DFT results

r²SCAN gives YNiGe in No. 44 a ΔHf of -0.8 eV atom⁻¹.

r²SCAN gives TmZn5 in P63/mmc a ΔHf of -0.3 eV atom⁻¹.

r²SCAN gives LaTeO₄F in No. 12 a ΔHf of -2.3 eV atom⁻¹.

r2SCAN+rVV10 gives SrPr₂Se₄ in No. 122 a ΔHf of -2.3 eV atom⁻¹.

r²SCAN predicts that AgGeIrO₆ in No. 15 has a ΔHf of -0.9 eV atom⁻¹.

r2SCAN+rVV10 gives NaSbPo₂ in No. 15 a ΔHf of -0.4 eV atom⁻¹.

r2SCAN+U predicts that Sr₂UVO₆ in No. 14 has a ΔHf of -3.3 eV atom⁻¹.

r²SCAN gives HfZrTiNi2Pd2As4 in Pm a ΔHf of -0.8 eV atom⁻¹.

r²SCAN predicts that Ba2Ag5Sn3 in Ibam has a ΔHf of -0.3 eV atom⁻¹.

r²SCAN gives Ru2ZnGa2 in P4/mbm a ΔHf of -0.3 eV atom⁻¹.

r2SCAN+rVV10 gives TlPbNdBr₆ in No. 163 a ΔHf of -1.5 eV atom⁻¹.

r²SCAN predicts that CuFe₂Se₄ in No. 227 has a ΔHf of -0.3 eV atom⁻¹.